DFT (r2SCAN) gives the (100) surface of AgCu$_{7}$ intermetallic in I4/mmm (7.3 Å film) a γ$_{surf}$ of 1.58 J/m^2.

DFT (r2SCAN) gives the (110) surface of TiPdCuIn in F-43m (8.9 Å film) a γ$_{surf}$ of 1.55 J/m^2.

HSE12s predicts that the (110) surface of Ti$_{4}$FePd$_{3}$ intermetallic in P4/mmm (10.0 Å film) (remark: doubtful: it includes the strain energy of another functional's geometry) has a γ$_{surf}$ of 1.97 J/m^2.

PET-OMat-S (machine-learned potential) gives the (100) surface of tetragonal Rh$_{2}$CoSb (3.9 Å film) a γ$_{surf}$ of 1.51 J/m^2.